Compound	Case	Functional	Result
gaseous MoO2Cl(OtBu)	name: (tert-butoxo)chlorodioxomolybdenum	ωB97X-D3(BJ)	shortest Mo–O bond length (central atom to ligand) 1.670 angstrom; longest Mo–O distance from the central atom to a ligand 1.833 angstrom; molybdenum–chlorine distance 2.266 angstrom; smallest Cl–Mo–O bond angle 109 °; max. bond angle Cl-Mo-O 110 °; smallest ∠(O–Mo–O) 108 °
gaseous MoO(OH)⁻	triplet, anion of: hydroxooxomolybdenum	ωB97X-D3(BJ)	shortest Mo–O bond length (central atom to ligand) 1.701 angstrom; longest Mo–O distance from the central atom to a ligand 1.940 angstrom; ∠O–Mo–O 143 °